With WC, we obtain for CaLaAgTe$_{3}$ (P2$_{1}$/m, no. 11) a hole mass (harmonic mean over directions) of 0.398 m_e.
With DFT-PBEsol, we obtain for ordered MgSe$_{0.5}$Te$_{0.5}$ (P4/mmm, no. 123) (remark: doubtful) a hole mass (harmonic mean over directions) of 0.315 m_e.
Calculations on a two-dimensional structure of ordered Sb$_{2}$S$_{1.5}$Se$_{1.5}$ (Pmc2$_{1}$, no. 26) (number of layers: 1) with rev-vdW-DF2 yield a hole mass (harmonic mean over directions) of 0.340 m_e.
Calculations on KCaBrI$_{2}$ (P2$_{1}$/m, no. 11) with DFT-PBEsol yield a hole mass (harmonic mean over directions) of 1.383 m_e, a shear modulus (Hill average) of 3.50 GPa, a Young's modulus (Hill average) of 9.09 GPa, a Poisson's ratio (Hill average) of 0.299 and a longitudinal speed of sound in a polycrystal of 1.887 km/s.
With EV93, we obtain for KTl$_{2}$AgH$_{4}$ (Imm2, no. 44) a hole mass (harmonic mean over directions) of 0.584 m_e and a median energy of the optical transitions of 3.932 eV.
Calculations on a sheet of SnO2 (P-3m1) (2 layers) with DFT-r2SCAN (remark: doubtful) yield a hole mass (harmonic mean over directions) of 4.145 m_e.
Calculations on Zn$_{12}$SbAs$_{7}$O$_{24}$ (P1, no. 1) with DFT-r2SCAN yield a hole mass (harmonic mean over directions) of 3.940 m_e, a shear modulus (Hill average) of 17.32 GPa, a Young's modulus (Hill average) of 44.27 GPa, a highest zone-centre vibration of the computed cell of 811.8 cm⁻¹, an energy of mixing from Zn3As2O6 and Zn3Sb2O6 in the P21/c structure of 0.532 meV/atom and a Poisson's ratio (Hill average) of 0.278.
Calculations on Ba2SrCaSe3S (Pm) with DFT-r2SCAN yield a hole mass (harmonic mean over directions) of 0.519 m_e and an energy of mixing from Ba2SrCaSe4 and Ba2SrCaS4 in the P2/m structure of 3.273 meV/atom.